Computed values

## tantalum diboride(100) slab (space group I41/amd, no. 141), 9.5 Å thick layer
BEEF-vdW results
calculated band gap E_g: 0.00 eV
experiment: bulk TaB2 (phase not stated): band gap 0 eV (metallic, no gap)